According to r2SCAN+rVV10//rev-vdW-DF2, H atom transfer from adsorbed CH3C(CH3)N to the Si-terminated NiSi2(111) surface, leaving CH3C(CH2)N* (remark: not checked against measurements) has a reaction energy (each species adsorbed separately) of -0.15 eV. At the RPBE//rev-vdW-DF2 level, the reaction TiF4* + SiCl3* → TiF3* + SiCl3F* on Si-terminated C49-TiSi2(021) (axes a < c < b) (remark: this method puts whole depositions too far uphill; the surface itself rearranges) shows a reaction energy (each species adsorbed separately) of 0.02 eV. At the optB88-vdW//rev-vdW-DF2 level, the elementary step CH2C* → CHC* + H* at the Al/Ir-terminated (110) surface of IrAl (remark: not checked against measurements) shows a reaction energy (each species adsorbed separately) of 0.04 eV. According to rev-vdW-DF2, direct dissociation of CN* to adsorbed C and adsorbed N over Rh(111) (remark: not checked against measurements) has a reaction energy (each species adsorbed separately) of -0.47 eV. At the rev-vdW-DF2 level, the reaction SiH2Br2* → SiH2Br* + Br* on Si-terminated hexagonal MoSi2(10-11) (remark: not checked against measurements; the surface itself rearranges) shows a reaction energy (each species adsorbed separately) of -0.98 eV. According to rev-vdW-DF2, the reaction Mo(NH3)* → Mo(NH2)* + H* on Mo/N-terminated β-Mo2N(001) (remark: this method puts whole depositions too far uphill) has a reaction energy (each species adsorbed separately) of -0.56 eV. According to r2SCAN+rVV10, the reaction O-H* + Hf(NMe2)4 → O-Hf(NMe2)3* + HNMe2 (Hf(NMe2)4 = tetrakis(dimethylamido)hafnium) at a full inhibitor layer of (dimethylamino)trimethylsilane (bound by SiMe3(NMe2) + H* → SiC3H9* + C2H7N; 2.5 per nm²), less one molecule per cell, on disordered RuO2 layer on Ru(0001), with 3.8 OH per nm² (a model of ruthenium's native oxide) (1.57 nm² cell) (remark: not checked against measurements; one patch of a glass that a learned potential made) has a reaction energy (from the separated reactants to the adsorbed products) of -2.89 eV and a reaction energy (from the separated reactants to the separated products) of -2.86 eV. At the HSE06-D3(BJ)//r2SCAN+rVV10 level, the reaction O-TaCl4* + H → O-TaCl3* + HCl (ligand's removal by a hydrogen atom; following O-H* + TaCl5 → O-TaCl4* + HCl; the grafted Ta is bonded to one O and one OH of the surface) on (101)-oriented alpha-cristobalite SiO2 with a silanol number of 4.9 OH/nm2 (all single silanols) (1.63 nm² cell) (remark: not checked against measurements) shows a reaction energy (from the separated reactants to the separated products) of -0.99 eV, a reaction energy (from the separated reactants to the adsorbed products, before desorption) of -0.97 eV and a desorption energy of the gaseous product of -0.02 eV. According to r2SCAN on r2SCAN+rVV10 geometries, the reaction Si-N + HF → Si-F + H-N of one molecule with one Si-N bond in non-crystalline SiCN hydrogenated to 21 at.% H (cell formula Si46N32C26H28) (at one 1.79 Å bond picked for a low product, with the attacked Si bonded to 1 H and 3 N, and the leaving N to 3 Si at angles of 89° and 120° to the bond) (remark: the same calculation in r2SCAN+rVV10 missed its lab check on reaction energies; the glass is a bond-switching model; this glass's gap and easiest reactions may be those of defects) has a reaction energy (from the free gas and the empty glass, negative if favourable) of -2.04 eV. According to optB88-vdW//rev-vdW-DF2, the reaction CH3NC(CH3)NCH2* → CH3NC(CH3)NCH* + H* on Ni(111) (remark: not checked against measurements) has a reaction energy (each species adsorbed separately) of 0.01 eV. At the rev-vdW-DF2 level, formation of Ti(CH3)Cl2* and C2H6* from Ti(C2H5)(CH3)Cl2* and H* on Al-terminated γ-TiAl(110) (remark: this method puts whole depositions too far uphill) shows a reaction energy (each species adsorbed separately) of 0.17 eV. At the rev-vdW-DF2 level, the dissociation step *Co(CH2CHCH2)(CO) → *Co(CH2CHCH2) + *CO on the (0001) facet of Co (remark: this method puts whole depositions too far uphill) shows a reaction energy (each species adsorbed separately) of 0.12 eV. At the RPBE//rev-vdW-DF2 level, the reaction Sc(MeCp)2* → Sc(cyclo[C(CH2)CHCHCHCH])(MeCp)* + H* on Al/Sc-terminated Al3Sc(111) (remark: this method puts whole depositions too far uphill) shows a reaction energy (each species adsorbed separately) of 0.13 eV. According to r2SCAN+rVV10, the reaction F* + HfCl4 → Cl* + HfFCl3 on TiN(111) fully covered by F atoms sitting where the next N layer would be (0.93 nm² cell) (remark: not checked against measurements) has a reaction energy (from the separated reactants to the adsorbed products) of -0.73 eV, a reaction energy (from the separated reactants to the separated products) of -0.37 eV and a desorption energy of the gaseous product of 0.36 eV. At the optB88-vdW//rev-vdW-DF2 level, the reaction MoCp(CO)2(NO)* + O* → MoCp(CO)(NO)* + CO2* on Mo(321) (remark: this method puts whole depositions too far uphill) shows a reaction energy (each species adsorbed separately) of 1.02 eV. At the RPBE//r2SCAN+rVV10 level, the reaction Sn (second layer) + Si (top layer) → Sn (top layer) + Si (second layer) (direct exchange between the top two layers; the two bonded atoms swap places directly, with no adatom or vacancy to help) on Si(001)-(2×1)-Cl surface (2.36 nm² cell) (remark: not checked against measurements) shows a reaction energy of -0.07 eV. According to rev-vdW-DF2, the elementary step *AlH(Me-amd) → *AlH + *Me-amd on Ir(111) (Me-amd: N,N'-dimethylacetamidinate) (remark: this method puts whole depositions too far uphill; a bond is so stretched that an adsorbate may be little more than its pieces) has a reaction energy (each species adsorbed separately) of 0.52 eV. According to ωB97M-V//r2SCAN+rVV10, the reaction Cl* + Si2H6 → H* + SiH2(SiH3)Cl on Cl-terminated Si(100)-(2×1), one Cl per surface dimer atom (1.18 nm² cell) (remark: not checked against measurements) has a reaction energy (from the separated reactants to the adsorbed products) of -0.19 eV, a reaction energy (from the separated reactants to the separated products) of 0.00 eV and a desorption energy of the gaseous product of 0.19 eV. According to r2SCAN on r2SCAN+rVV10 geometries, the reaction Si-CH3 + HF → Si-F + CH4 of one molecule with one Si-CH3 bond in hydrogenated amorphous silicon carbide (SiC:H) with 42% H (modelled as Si40C44H60) (at one 1.88 Å bond picked as typical, with the attacked Si bonded to 4 C, and the leaving C to 3 H and 1 Si at angles of 106°, 108° and 120° to the bond) (remark: the same calculation in r2SCAN+rVV10 missed its lab check on reaction energies; the glass is a bond-switching model) has a reaction energy (from the free gas and the empty glass, with the by-product removed to the gas, negative if favourable) of -1.88 eV. According to RPBE//rev-vdW-DF2, the reaction AlH(N(CH3)2)2* → AlH(N(CH3)2)* + N(CH3)2* on Al/Rh-terminated RhAl(110) (remark: this method puts whole depositions too far uphill) has a reaction energy (each species adsorbed separately) of 0.35 eV. At the r2SCAN+rVV10//rev-vdW-DF2 level, the reaction acac* → CH3C(O)CHC(CH2)O* + H* on Al-terminated θ-CuAl2(001) (acac: acetylacetonate) (remark: not checked against measurements; the surface itself rearranges) shows a reaction energy (each species adsorbed separately) of 0.03 eV. According to r2SCAN+rVV10//rev-vdW-DF2, the reaction SiH2Cl* → SiH2* + Cl* on Ru/Si-terminated CsCl-type RuSi(110) (remark: not checked against measurements) has a reaction energy (each species adsorbed separately) of 0.76 eV. At the rev-vdW-DF2 level, the IrSi(011) surface reaction cyclo[C(CH2CH3)(SiH)CHCHCHCH]* → cyclo[C(CH2CH3)(Si)CHCHCHCH]* + H* (silicon termination, unit cell with b < a < c) (remark: not checked against measurements) shows a reaction energy (each species adsorbed separately) of 0.16 eV. According to ωB97M-V//r2SCAN+rVV10, the reaction Hf(NMe2)4 → HfC8H24N4(H)* (in which the surface's O-H bond parts, with what it took from the surface in brackets; Hf(NMe2)4 = tetrakis(dimethylamido)hafnium) at a full inhibitor layer of chlorotrimethylsilane (bound by SiMe3Cl + H* → SiC3H9* + HCl; 2.5 per nm²), less one molecule per cell, on amorphous HfO2 surface bearing 6.7 OH groups per nm² (1.19 nm² cell) (remark: not checked against measurements; a product has no bond to the surface, and might desorb; one patch of a glass that a learned potential made) has a reaction energy (from the separated reactants to the adsorbed products) of -1.17 eV.